Calculated properties

ScMn3Si (P21/m) | r2SCAN | max. atomic moment 3.85 μ_B | magnetization 0.00 T | magnitude of the spin polarization at the Fermi level 0.00 % | energy gain of the FM state over the most stable alternative spin configuration -192 meV per magnetic atom